First-principles data

Calculations on a surface In atom (bonded to 5 O; 4.1 Å below the adsorbate-free surface's top heavy atom; one of 2 alike) beside the adsorbed product of the step O-H* + O-Mg(C5H5)* → (O)2Mg* + CpH (earlier: MgCp2 binds at O-H and loses Cp as CpH) on amorphous InGaZnO4 with 6.9 OH groups/nm² (surface concentration Γ = 0.86 nm⁻²) with r2SCAN ΔSCF on r2SCAN+rVV10 geometries (remark: its lab check passed, but had no case like this; one small patch, and a learned potential made the glass; the surface is metastable, as it has a lower form; the product may have lower forms) yield a ΔBE(In 3d5/2) vs. the substrate peak of -0.03 eV, an initial-state component of the In 3d5/2 binding energy shift with respect to the substrate line of -0.08 eV and an In 3d5/2 final-state shift vs. the substrate line of 0.05 eV.